With DFT-PBEsol, we obtain for AlTe (Fm-3m) (-0.75% uniaxial strain along [001]) a lowest q = 0 optical phonon frequency ν_opt (minus sign if imaginary) of 146.1 cm-1.

With DFT-HSE06, we obtain for orthorhombic ordered Na0.25Li0.75Cl (Imm2, orthorhombic) a V/N of 22 Å3/atom.